Ge (germanium) (Fd3̄m), [100] compression with full transverse and shear relaxation by DFT (r2SCAN) => distance between the Ge-Ge neighbours that the load stretches most (at 22% compressive strain) 2.455 Å